DFT results

Q: What does HSE06 hybrid DFT give for Sc5P4S (I4/mmm)?
A: The volume per atom is 18 Å³/atom.

Task: estimate the SevenNet-0 (machine-learned potential) result for La2NiSb (Pnma).
Answer: volume per atom 28 Å³/atom